crystal & space group & method & result \\
\hline
AgGaTe$_{2}$ & Ima2, #46 & DFT (r2SCAN) & energy difference ΔE with respect to the P$\bar{4}$m2 ordered configuration 39.68 meV per atom \\
CrCo$_{2}$B$_{4}$ & Immm, #71 & HISS & average volume per atom 7.3 A^3/atom \\
ScCoC2 & P4/nmm & WC & calculated band gap 0.00 eV \\
Pt5PbGe & P4/mmm & hybrid DFT (HSE06) & mean density of states in a window of roughly ±0.2 eV centred on E$_{F}$ 0.106 states/eV per atom; shear modulus (VRH average) 67.18 GPa; Young's modulus (Voigt–Reuss–Hill average) 181.2 GPa; elastic stiffness c11 276.1 GPa; elastic stiffness c12 189.4 GPa; elastic stiffness c13 147.8 GPa \\
Ru$_{8}$GaGe$_{2}$ & Immm, #71 & DFT (PBEsol) & bulk modulus B 264 GPa \\
YNiAg & Pmma, #51 & DFT (r2SCAN) & enthalpy of formation -0.29 eV/atom \\
Zr$_{4}$PbSiN$_{2}$ & P2/m, #10 & DFT (PBEsol) & mean bond length between the Zr site and its 3 nearest neighbours 2.262 Å \\
Mg$_{2}$Ni$_{2}$Al & Immm, #71 & hybrid DFT (HSE06) & mean density of states in a window of roughly ±0.2 eV centred on E$_{F}$ 0.326 states/eV per atom \\